First-principles data

crystal; symmetry; method; result; experiment
LiMgPdGa; F-43m; r²SCAN+rVV10; "D_calc 5.79 g/cm3; energy relative to the most stable decomposition products -8 meV/atom; E_coh 3.28 eV atom⁻¹; N(EF) 0.31 per eV per atom"; -
BiOS; I4/mmm; r²SCAN+rVV10; "D_calc 7.63 g/cm3; energy relative to the most stable decomposition products 80 meV/atom; E_coh 3.72 eV atom⁻¹"; -
La35ScMo6O72; P1; DFT (r2SCAN); "D_calc 6.07 g/cm3; energy relative to the most stable decomposition products 17 meV/atom; E_coh 6.77 eV atom⁻¹"; -
Sc₃ZrBN₃; Pm3̄m; DFT (r2SCAN); "D_calc 4.74 g/cm3; energy relative to the most stable decomposition products 323 meV/atom; E_coh 6.31 eV atom⁻¹; N(EF) 0.36 per eV per atom"; -
HfAl; Pnma; DFT (r2SCAN); "D_calc 9.14 g/cm3; energy relative to the most stable decomposition products 81 meV/atom; E_coh 5.37 eV atom⁻¹; N(EF) 0.43 per eV per atom"; HfAl (amorphous): density = 8.34 g/cm³ (mechanically alloyed powder, hot pressed to full density)
Mn₅PdS₈; C2/m; DFT (r2SCAN); "D_calc 4.05 g/cm3; energy relative to the most stable decomposition products 54 meV/atom; E_coh 3.96 eV atom⁻¹; N(EF) 0.32 per eV per atom"; -
NaBaNdWO6; F-43m; DFT (r2SCAN); "D_calc 6.35 g/cm3; energy relative to the most stable decomposition products 93 meV/atom"; -
FeCo₈; I4/mmm; r²SCAN+rVV10; "D_calc 8.97 g/cm3; energy relative to the most stable decomposition products 43 meV/atom; E_coh 4.99 eV atom⁻¹; N(EF) 0.71 per eV per atom"; -
SmAg3Se3; R-3; r²SCAN+rVV10; "D_calc 7.15 g/cm3; energy relative to the most stable decomposition products 30 meV/atom"; -
palladium; -; DFT (PBEsol); "D_calc 12.15 g/cm3; energy relative to the most stable decomposition products 0 meV/atom; N(EF) 2.43 per eV per atom"; density = 12 g/cm³ (cubic, 293 K)
Ca₃Bi₂Ge₃O₁₂; Ia3̄d; DFT (r2SCAN); "D_calc 5.76 g/cm3; energy relative to the most stable decomposition products 35 meV/atom; E_coh 5.02 eV atom⁻¹"; -
Ga₄GeSb₂Se; I4̄; r²SCAN+rVV10; "D_calc 5.41 g/cm3; energy relative to the most stable decomposition products 17 meV/atom; E_coh 3.32 eV atom⁻¹"; -